We ran r2SCAN+rVV10 on the etch step *TiF + HCl(g) → *TiF-Cl + H (on 1 O) (HCl splitting its H-Cl bond) on fluorinated anatase TiO2(001) with 4.7 terminal F per nm² (1.28 nm² cell) and found that its bond distance of the new Ti–Cl bond in the final state is 2.24 angstrom.

We ran harmonic transition-state theory on rev-vdW-DF2 on the reaction HfCp2* → Hf(Cp)* + (Cp)* on Hf/N-terminated HfN(100) (remark: this method missed its lab check on barriers; DFT didn't follow the whole path) and found that its log10 k_fwd (s⁻¹) at 200 °C is 3.2, its log10 k_fwd (s⁻¹) at 300 °C is 5.1, its log10 k_fwd (s⁻¹) at 400 °C is 6.4 and its log₁₀(k_−1/s⁻¹), reverse step, per site with θ = 1 for each reacting adsorbate, T = 300 °C is 6.0.

We ran rev-vdW-DF2 on the reaction Rh(C2H4)2(acac)* → Rh(CH3C(O)CHC(CH2)O)(C2H4)2* + H* on Rh(111) precovered with 10.2 O per nm² (1.57 nm² cell, acac: acetylacetonate) (remark: this method missed its lab check on clean surfaces' barriers; includes a transfer of charge that depends on the cell, and is probably overstated) and found that its forward activation barrier from the adsorbed reactant is 1.21 eV.

When the first saddle point for H3O⁺ acid hydrolysis of the Si-N bond of Si(NH2)3-NH2, a cluster model of silicon nitride, in water (6 further explicit waters, etchant at 1 mol/L, associative path; at this point: Si-O forms) is calculated with ωB97M-V/SMD//B3LYP-D4, the Si(central)–N(leaving) Wiberg index is 0.58, the IAO atomic charge at the Si centre is 1.75 e, the charge of the departing N atom in the intrinsic atomic orbital basis is -0.79 e and the WBI(Si–O, forming) is 0.13.

When a Cl atom (in AlCl2; bonded to Al) of the adsorbed product of the step O-H* + AlCl3 → O-AlCl2* + HCl on hydroxylated (001) surface of monoclinic ZrO2 with 7.5 bridging OH groups per nm² (coverage 0.93 per nm²) is calculated with r2SCAN+rVV10 (remark: the product may have lower forms), the Cl–Al bond length is 2.15 angstrom and the height z (z = 0 at the top heavy atom of the adsorbate-free surface) is 2.7 angstrom.

We ran r2SCAN on HSE06 geometries on the Pt(Si)-Sb(Si) complex in diamond cubic Si (charge 0, spin 1/2, about Cs symmetry, nucleus: Si with 4 Si at 2.35 to 2.37 Å, 5.94 Å from the atom with the most spin, mean of 2 alike) (remark: the isotropic part lacks core polarization) and found that its ²⁹Si isotropic hyperfine coupling constant is -24.7 MHz and its anisotropic HF interaction constant b for ²⁹Si (defined by A∥ = a + 2b) is -2.61 MHz.

We ran r2SCAN on an O atom (neighbours In at 2.05 Å (which has 5 O), In at 2.09 Å (5 O), In at 2.18 Å (5 O); 2.56 Å from the defect) at an O vacancy holding one H (charge +1; as H on metal; the missing O was bonded to 3 In and 1 Ga; nearest metals Ga at 1.8 Å, In at 2.2 Å, In at 2.5 Å, In at 2.8 Å and In at 3.6 Å) in amorphous InGaZnO_x (In/Ga/Zn molar ratio 10/1/1) (remark: not checked against measurements; a learned potential made the glass; the structure isn't a minimum in HSE06; without the cell's charged background, about 0.2 eV higher per unit of positive charge; with the core hole its sign may differ) and found that its ΔEB(O 1s, initial state) with respect to the pristine-film O average is 0.15 eV and its change in the atom's initial-state O 1s binding energy on introducing the defect is 0.32 eV.

When the aqueous cleavage of the Si-O bond of Si(OH)3-OSO2OH (a cluster model of SiO2 in sulfuric acid) by H3PO4 with H3O⁺ (3 further explicit waters, etchant at 1 mol/L, its parts already together, associative path) is calculated with ωB97M-V/SMD//B3LYP-D4 (remark: this method missed its lab check), the Eel(product complex) − Eel(separated reactants) is -91.5 kJ/mol.

When interstitial H (charge 0; as H on metal; nearest metals Zn at 1.7 Å, Zn at 2.1 Å, Zn at 2.8 Å, Zn at 3.0 Å and Zn at 3.1 Å) in amorphous oxide of In and Zn in the atomic ratio 1:3 is calculated with HSE06 (remark: not checked against measurements; a learned potential made the glass; the structure isn't a minimum in HSE06), the energy gained per defect on disproportionation into the two neighbouring charge states, positive if this form is never stable, hydride only at -1 is 1.91 eV.

We ran rev-vdW-DF2 on the transition state for diffusion of H into the Cu(100) surface (the most weakly bound atom of an adsorbed layer of 15.4 H atoms/nm² (9 per cell), with the others left on the surface, between its most stable site up to 2.15 Å deep and that 2.15 to 4.3 Å deep) (remark: the saddle leads to a state with another adatom moved) and found that its signed vertical distance of H above the clean slab's top atoms is -2.93 angstrom, its distance from the hydrogen atom to its nearest copper neighbor is 1.61 angstrom, its distance d_H–H to the nearest neighbouring H of the overlayer is 4.25 angstrom and its partial charge on H from Bader analysis is -0.22 e.

We ran rev-vdW-DF2 on the reaction HCl* → Cl* + H* on Al/Rh-terminated RhAl(110) precovered with 6.9 Cl per nm² (1.01 nm² cell) (remark: this method missed its lab check on clean surfaces' barriers; any barrier to entering the layer is left out) and found that its transition-state energy relative to the gas-phase reactant is -0.05 eV.

We ran HSE06 on the Ba(Hf)-F(i) complex in monoclinic HfO2 (in its lowest form at each charge) (remark: not checked against measurements) and found that its lowest principal value of the force dipole tensor at defect charge q = -3, Fermi level at the top of the valence band (positive when it dilates the crystal) is 25.7 eV, its elastic dipole tensor, middle principal component, q = -3, EF at VBM, positive if the defect expands the lattice is 28.6 eV and its elastic dipole tensor, max. principal value (q = -3, EF at VBM, > 0 for expansion) is 40.4 eV.

We ran r2SCAN + one-dimensional multiphonon theory with HSE06 coupling on the point defect Pd(Ga) in zinc-blende GaP (net spin 1 μB at charge -2 and 0 μB at charge -3) (remark: such values missed their lab check badly, and real capture can be far faster) and found that its electron trapping cross-section at 300 K, direct multiphonon mechanism, trap charge -2 before capture is 1.7e-18 cm².

We ran r2SCAN+rVV10//rev-vdW-DF2 on the reaction MoO2F2* → MoOF2* + O* on Mo(110) precovered with 14.3 Al per nm² (1.12 nm² cell) (remark: the same calculation in rev-vdW-DF2 missed its lab check on clean surfaces' barriers; an adsorbed state may be short-lived; it may split as it lands) and found that its forward activation barrier from the adsorbed reactant is 0.70 eV.

We ran LAK on r2SCAN geometries on an H atom (of a hydroxyl; nearest O at 0.979 and 1.85 Å; its O has In at 2.17 Å (which has 5 O), In at 2.19 Å (6 O)) at an O vacancy holding two H (charge +2; as one H on metal and a hydroxyl; the missing O was bonded to 2 Ga; nearest metals Ga at 1.8 Å, Ga at 2.0 Å, Ga at 2.7 Å, In at 3.3 Å and In at 3.5 Å) in amorphous In-Ga oxide (In:Ga = 1:2) (remark: such values missed their lab check, which had only other elements; a learned potential made the glass) and found that its ²H QCC (C_Q) is 0.250 MHz and its ηQ is 0.07.

We ran r2SCAN on a Ga atom (bonded to 5 O; 2.80 Å from the defect) at interstitial H (charge -1; as H on metal; nearest metals Ga at 1.7 Å, Zn at 1.8 Å, Ga at 2.8 Å, Ga at 3.0 Å and Ga at 3.1 Å) in amorphous InGaZnO_x (In/Ga/Zn molar ratio 1/4/1) (remark: not checked against measurements; a learned potential made the glass; usually not the lowest form at this charge; without the cell's charged background, about 0.2 eV higher per unit of positive charge; with the core hole its sign may differ) and found that its ΔEB(Ga 1s, initial state) with respect to the pristine-film Ga average is -0.06 eV and its change in the atom's initial-state Ga 1s binding energy on introducing the defect is -0.02 eV.